DFT results

Zr3NiIr2Al3 (P-62m) / r2SCAN / position of the reflectivity dip 610 nm / reflectance at the dip 53 %
monoclinic Y₂WCoSi₂C (No. 8) / r2SCAN / stiffness coefficient c11 243 GPa / stiffness coefficient c12 81.7 GPa / stiffness coefficient c13 76.5 GPa / stiffness coefficient c22 184 GPa / stiffness coefficient c23 116 GPa / stiffness coefficient c33 203 GPa